DFT results

| Compound | Case | Method | Remark | log10 of the uptake rate ratio, surface-oxidized Ru versus SiO2, 150 °C |
|---|---|---|---|---|
| disordered RuO2 layer on Ru(0001), with 3.8 OH per nm² (a model of ruthenium's native oxide) versus amorphous SiO2 with 4.1 OH per nm² | initial uptake of tricarbonyl(trimethylenemethane)ruthenium with no inhibitor, precursor pressure of 10 Pa | transition-state theory on r2SCAN+rVV10 (no better than guessing on published processes) | this method missed its lab check on sticking probabilities; first steps on ideal surfaces, not a film's selectivity; one patch of a glass that a learned potential made; the reference surface relaxed to a lower form; the slab has a lower form; this approach missed its lab check on selectivity; uptake on oxidised Ru may be too low | 2.9 |